Simulation summary

crystal, space group, system, functional, remark, result
CeCu2In, Fm-3m, "(110) surface, 4.7 Å film", MACE-MPA-0 (machine-learned potential), -, surface energy 0.97 J/m²
Hf3Zn3N, Fd-3m, "Al substituting for Zn (12-fold site), 1 in 12", DFT-HSE06, -, density of states within about 0.4 eV of the Fermi level 0.470 states/eV per atom
(001)-oriented TaGe surface, "P2₁3, cubic", 7.6-Å-thick slab, DFT-PBEsol, -, density of states within about 0.2 eV of the Fermi level 0.536 states/eV per atom
SrCa2ZnN, Pmmm, "K substituting for Sr, 1 in 6", SOGGA, -, density of states within about 0.4 eV of the Fermi level 0.695 states/eV per atom
Ca4In2O, I41/amd, -, DFT-HSE06, -, density of states within about 0.4 eV of the Fermi level 0.251 states/eV per atom
WMo₂SSe₅, "Cm, monoclinic", -, r2SCAN+D3(BJ), doubtful, mean electron mass 0.62 electron masses
(112̄0)-oriented ZnSn₂Bi surface, "R3m, rhombohedral", 8.7-Å-thick slab, DFT-PBEsol, -, work function 4.08 eV
CsCl₂, "I4/mmm, tetragonal", "Arᵢ (q = 0) center, 30-site supercell, μ_Cl at the Cl-rich limit", PET-OMat-S (machine-learned potential), -, defect formation energy 0.34 eV
U₂Ir₂Sn, "P4/mbm, tetragonal", -, rVV10, -, density of states within about 0.4 eV of the Fermi level 1.903 states/eV per atom; spin polarisation near the Fermi level 49.23 %; largest spin moment on one atom 0.979 μB
GaAsO4, C2221, "(110) surface, 15.0 Å film", LAK, -, calculated smallest direct gap 4.149 eV
Sc₃Pd₂Zn₃, "P6̄2m, hexagonal", -, r2SCAN+D3(BJ), -, density of states within about 0.2 eV of the Fermi level 0.583 states/eV per atom
(110)-oriented RuIr₈ surface, "I4/mmm, tetragonal", 5.7-Å-thick slab, SevenNet-0 (machine-learned potential), -, surface energy 3.00 J/m²